{"compound": "MgZnSe2", "space_group": "P-4m2", "system": "Hf on Mg's site, an ordered alloy", "method": "DD-RSH-CAM", "remark": "spin-orbit coupling matters here, and is left out; less sure for a partly filled d or f shell", "(+2/+1) CTL above the VBM [eV]": 2.31, "(+2/+1) CTL below the CBM [eV]": 1.44}
{"compound": "γ-InSe", "space_group": "R3m", "system": "interstitial Pd", "method": "DFT-HSE06", "remark": "a lower state may be missing; less sure for a partly filled d or f shell; this method missed its lab check", "(+1/0) CTL above the VBM [eV]": 0.12, "(+1/0) CTL below the CBM [eV]": 1.03}
{"compound": "diamond-cubic Ge", "space_group": "Fd-3m", "system": "In on Ge's site next to In on Ge's site, net spin 1 μB at charge -1 and 0 μB at charge -2", "method": "DFT-r2SCAN", "remark": "the pair isn't bound at some charges; one charge would lose its carrier to a band; this method missed its lab check", "(-1/-2) CTL above the VBM [eV]": 0.45, "(-1/-2) CTL below the CBM [eV]": 0.00}
{"compound": "rutile SnO2", "space_group": "P42/mnm", "system": "Os on Sn's site, net spin 2 μB at charge +2 and 3 μB at charge +1, in a metastable form at charge +2", "method": "DFT-r2SCAN", "remark": "a lower electronic state was found; this method missed its lab check", "(+2/+1) CTL above the VBM [eV]": 0.28, "(+2/+1) CTL below the CBM [eV]": 1.50}
{"compound": "YAl3N4", "space_group": "#8", "system": "Li in an interstitial position, atomically ordered alloy", "method": "HSE06 + a hydrogenic model with r2SCAN's band mass", "remark": "a lower state may be missing; the host's gap may be too narrow; this method missed its lab check", "(+1/0) CTL above the VBM [eV]": 3.69, "(+1/0) CTL below the CBM [eV]": 0.04}
{"compound": "Si_W–V_S complex in free-standing monolayer 2H-WS2", "method": "r2SCAN+rVV10+SOC", "remark": "such values missed their lab check", "(+1/0) CTL above the VBM [eV]": -0.08, "(+1/0) CTL below the CBM [eV]": 1.79, "defect level ε(+1/0) with respect to the vacuum level [eV]": -5.80, "(0/-1) CTL above the VBM [eV]": 1.18, "(0/-1) CTL below the CBM [eV]": 0.54, "defect level ε(0/-1) with respect to the vacuum level [eV]": -4.55}
{"compound": "GeAsSe", "space_group": "#52", "system": "Pd in an interstitial position", "method": "G₀W₀@r2SCAN + r2SCAN+rVV10 relaxation energies", "remark": "a lower state may be missing; less sure for a partly filled d or f shell; not converged with the cell's size; not checked against measurements", "(+2/+1) CTL above the VBM [eV]": 0.46, "(+1/0) CTL above the VBM [eV]": 0.74}
{"compound": "MgZn3Se4", "space_group": "#215", "system": "Cu in an interstitial position, atomically ordered alloy", "method": "HSE06 + a hydrogenic model with r2SCAN's band mass", "remark": "a lower state may be missing; less sure for a partly filled d or f shell; the host's gap may be too narrow; this method missed its lab check", "(+1/0) CTL above the VBM [eV]": 2.61, "(+1/0) CTL below the CBM [eV]": 0.03}